Y2Rh5P2 in No. 123 | PBEsol+DMFT | largest lasting moment of a d shell in the paramagnet: 0.085 μB | largest instantaneous moment of a d shell: 1.201 μB | mass enhancement of the quasiparticles: 1.109
Co3Ni in No. 187 | PBEsol+DMFT | largest lasting moment of a d shell in the paramagnet: 0.751 μB | largest instantaneous moment of a d shell: 1.606 μB | mass enhancement of the quasiparticles: 2.092
Ni2Pd2In5Bi in P3m1 | PBEsol+DMFT | largest lasting moment of a d shell in the paramagnet: 0.053 μB | largest instantaneous moment of a d shell: 0.952 μB | mass enhancement of the quasiparticles: 1.115
C12H24MnN6O2S4 in P21/c | PBEsol+DMFT | largest lasting moment of a d shell in the paramagnet: 4.780 μB | largest instantaneous moment of a d shell: 4.803 μB
Ru2Te in P63/mmc | PBEsol+DMFT | largest lasting moment of a d shell in the paramagnet: 0.185 μB | largest instantaneous moment of a d shell: 1.558 μB | mass enhancement of the quasiparticles: 1.254
VCrPt6 in No. 123 | PBEsol+DMFT | largest lasting moment of a d shell in the paramagnet: 3.751 μB | largest instantaneous moment of a d shell: 3.938 μB
MnCu3Zn4 in No. 123 | PBEsol+DMFT | largest lasting moment of a d shell in the paramagnet: 2.617 μB | largest instantaneous moment of a d shell: 2.977 μB
Sc2RuAu in No. 123 | PBEsol+DMFT | largest lasting moment of a d shell in the paramagnet: 0.045 μB | largest instantaneous moment of a d shell: 1.442 μB | mass enhancement of the quasiparticles: 1.035
Au5Co in No. 65, lattice fixed to that of Ir5Co | PBEsol+DMFT | largest lasting moment of a d shell in the paramagnet: 1.225 μB | largest instantaneous moment of a d shell: 1.655 μB | mass enhancement of the quasiparticles: 3.345
YMn3Ga9 in No. 12 | PBEsol+DMFT | largest lasting moment of a d shell in the paramagnet: 1.596 μB | largest instantaneous moment of a d shell: 2.451 μB | mass enhancement of the quasiparticles: 2.718
Sc4Pt2PdLi in No. 166 | PBEsol+DMFT | largest lasting moment of a d shell in the paramagnet: 0.030 μB | largest instantaneous moment of a d shell: 0.745 μB | mass enhancement of the quasiparticles: 1.003
FeSiAl in No. 107 | PBEsol+DMFT | largest lasting moment of a d shell in the paramagnet: 0.594 μB | largest instantaneous moment of a d shell: 1.688 μB | mass enhancement of the quasiparticles: 2.175
Co4Ni4N in I4/mmm | PBEsol+DMFT | largest lasting moment of a d shell in the paramagnet: 0.761 μB | largest instantaneous moment of a d shell: 1.596 μB | mass enhancement of the quasiparticles: 2.420
TiNiFe2Ir2Al2 in P-4m2 | PBEsol+DMFT (remark: not the ground state) | largest lasting moment of a d shell in the paramagnet: 0.879 μB | largest instantaneous moment of a d shell: 1.915 μB | mass enhancement of the quasiparticles: 1.862
epsilon-FeSi in No. 198 | PBEsol+DMFT | largest lasting moment of a d shell in the paramagnet: 0.266 μB | largest instantaneous moment of a d shell: 1.611 μB
MnCo2In in No. 225 | PBEsol+DMFT | largest lasting moment of a d shell in the paramagnet: 3.588 μB | largest instantaneous moment of a d shell: 3.741 μB